Crystal; Space group; Functional; Volume per atom [Å^3/atom]
CaPd3As2; C2/m; r2SCAN; 18.0